r²SCAN gives a (100) slab of La6AgGa (I4/mmm) (8.0 Å slab) a vacuum work function of 2.90 eV. r2SCAN+SOC gives a substitutional cadmium impurity at the gold site (Cd_Au) (5-fold site) in LaAu3In4 (P4/mmm) (1 of 12 replaced) (remark: doubtful: it includes the strain energy of another functional's geometry) a ΔE_sub of 0.78 eV. LDA predicts that neutral interstitial nitrogen (N_i) in Ti4N (Cmmm) (calculated in a cell of 30 atoms) has an electronic density of states near the Fermi level (within about 0.4 eV) of 0.876 states/eV per atom. HISS predicts that MgCu2Zn10 (P-1) has an electronic density of states near the Fermi level (within about 0.4 eV) of 0.261 states/eV per atom. SCAN+rVV10 predicts that Pd14ZnAs (Amm2) has an electronic density of states near the Fermi level (within about 0.4 eV) of 1.052 states/eV per atom. PET-OMat-S (machine-learned potential) gives a (10-10) slab of BaCu2Al (P63/mmc) (3.7 Å slab) a surface energy per unit area of 0.99 J m⁻². HSE12 gives a (100) slab of SrCo2Ga5 (Immm) (4.0 Å slab) a calculated bandgap of 0.00 eV. r2SCAN+SOC predicts that MgScRhPt (F-43m) has an electronic density of states near the Fermi level (within about 0.2 eV) of 0.347 states/eV per atom and a mean magnitude of the group velocity on the Fermi surface of 3.636 10⁵ m/s. GGA-PBEsol predicts that Li2SrGeS4 (I-42m) has a calculated minimum direct band gap of 1.991 eV. As measured, Li2SrGeS4 (I-42m) has a band gap of 3.75 eV (tetragonal). r²SCAN predicts that the (010) surface of Cs2PbSn2Te4 (C2/m) (4.4 Å film) has an ionisation energy of 4.62 eV. vdW-DF3-opt2 gives a neutral selenium-on-tin antisite defect (Se_Sn) (site 3 of 3) in TaSn3S7Se (P3m1) (36-atom supercell, elemental reference states) (remark: doubtful: it includes the strain energy of another functional's geometry) a ΔEf of 1.90 eV. PET-OMat-S (machine-learned potential) gives a neutral tellurium monovacancy (V_Te) (site 1 of 2) in Ge4SSeTe2 (R3m) (32-atom supercell, elemental reference states) a ΔEf of 1.67 eV. LDA predicts that a (110) slab of MgSc3In2 (P4/mmm) (7.5 Å slab) (remark: doubtful: it includes the strain energy of another functional's geometry) has a surface energy per unit area of 1.27 J m⁻². LDA gives the (101) surface of CoGe2 (I4/mcm) (9.4 Å film) (remark: doubtful: it includes the strain energy of another functional's geometry) a surface energy per unit area of 1.31 J m⁻². r²SCAN gives W4Cr9 (R-3m) an atomic volume of 12.9 A^3/atom. MACE-MPA-0 (machine-learned potential) gives a (0001) slab of In6Sn7 (R-3m) (10.1 Å slab) a surface energy per unit area of 0.32 J m⁻². optB88-vdW predicts that a neutral hafnium monovacancy (V_Hf) in Hf2TiGe2 (P4/mbm) (30-atom supercell, elemental reference states) has a ΔEf of 2.68 eV. r²SCAN gives a (110) film of TiRuRhZn (about 8 Å thick, with Pd for the outermost Rh) a vacuum work function of 4.50 eV. GGA-PBEsol gives a neutral hydrogen monovacancy (V_H) in BaHAt (P4/nmm) (calculated in a cell of 24 atoms) a calculated largest energy gap near the Fermi level of 1.760 eV and a calculated gap between the highest occupied and lowest unoccupied levels of 0.432 eV. HSE06+D3(BJ) gives a neutral selenium monovacancy (V_Se) (site 5 of 6) in InGa7Te2Se6 (P1) (calculated in a cell of 32 atoms) a calculated largest energy gap near the Fermi level of 1.081 eV and a calculated gap between the highest occupied and lowest unoccupied levels of 1.081 eV. BEEF-vdW gives YZr4Ru5 (P4/mmm) (remark: doubtful: it includes the strain energy of another functional's geometry) a formation energy from the elements of -0.63 eV per atom. r²SCAN gives Mg2Cd3Te5 (Cm) a unit-cell parameter a of 15.29 Å, a cell parameter along the b axis of 4.617 Å and a lattice parameter c of 11.28 Å. Stillinger-Weber (force field) gives Hg6Zn5CdSe4Te8 (Fmm2) a Hill-averaged shear modulus GH of 17.76 GPa, a Hill-averaged Young's modulus of 47.63 GPa, an ω_max(Γ) of the simulation cell of 304.9 cm^-1, an alloy formation enthalpy from the Pmm2 parent compounds Hg3Zn3Se2Te4 and Hg3Cd3Se2Te4 of 7.383 meV/atom, a Hill-averaged Poisson ratio of 0.341 and a polycrystalline longitudinal sound velocity of 3.234 km s⁻¹. optPBE-vdW predicts that a (110) slab of rocksalt CeN (3.5 Å slab) has a surface energy per unit area of 1.34 J m⁻². r²SCAN gives SrCaO2 (I41/amd) an electron effective mass m* of 0.54 m₀. r2SCAN+SOC predicts that a (110) slab of chalcopyrite BeGeN2 (4.4 Å slab) has an ionisation energy of 5.84 eV. GGA-PBEsol gives a neutral Hf-on-Sc antisite in ScHfGa6 (P4/mmm) (32-atom cell) (remark: doubtful) an electronic density of states near the Fermi level (within about 0.4 eV) of 0.327 states/eV per atom. r²SCAN predicts that neutral fluorine in an interstitial position (F_i) in RbGeSbBr6 (P312) (27-atom supercell, elemental reference states) has a ΔEf of -0.15 eV. BEEF-vdW predicts that alpha-Sn (Fd-3m) has an electronic density of states near the Fermi level (within about 0.4 eV) of 0.114 states/eV per atom. HSE gives Ca substituting for Y (15-fold site) in Y5Si3 (P63/mcm) (5% Ca) an electronic density of states near the Fermi level (within about 0.4 eV) of 0.422 states/eV per atom. r²SCAN predicts that a (11-20) slab of MgCrF6 (P312) (9.6 Å slab) has a net magnetization of 0.25 μB per atom. r²SCAN gives Ta5W4Cu (P4/mmm) an electronic density of states near the Fermi level (within about 0.2 eV) of 0.800 states/eV per atom.